r2SCAN on HSE06 geometries predicts that a Fe-for-In substitution in zinc-blende InP (space group F-43m, No. 216) (charge -1, spin 2, about D2d symmetry, nucleus: P with 4 In at 2.56 to 2.57 Å, 6.42 Å from the atom with the most spin, mean of 8 alike) (remark: the isotropic part lacks core polarization) has a ³¹P Fermi contact hyperfine constant of 4.83 MHz and a dipolar ³¹P hyperfine coupling T (A∥ = A_iso + 2T) of 0.66 MHz.
PBEsol on HSE06 geometries predicts that a complex of a Cd-for-Ga substitution and a Mg-for-Ga substitution in cubic GaP (charge -1, spin 1/2, about Cs symmetry, nucleus: P with 3 Ga at 2.33 to 2.35 Å and 1 Mg at 2.48 Å, 3.89 Å from the atom with the most spin) (remark: the isotropic part lacks core polarization; in a test radical the isotropic part was over 25% off the all-electron value) has a ³¹P Fermi contact hyperfine constant of 35.9 MHz and a dipolar ³¹P hyperfine coupling T (A∥ = A_iso + 2T) of 26.2 MHz.
DD-PBE0 on HSE06 geometries predicts that Hf on Si's site next to P on Si's site in β-Si3N4 (space group P63/m) (charge 0, spin 1/2, about C1 symmetry, nucleus: P with 4 N at 1.57 to 1.67 Å, part of the defect, 3.07 Å from the atom with the most spin) (remark: this charge is never the stable one; the isotropic part lacks core polarization) has a ³¹P Fermi contact hyperfine constant of 279 MHz and a dipolar ³¹P hyperfine coupling T (A∥ = A_iso + 2T) of 11.8 MHz.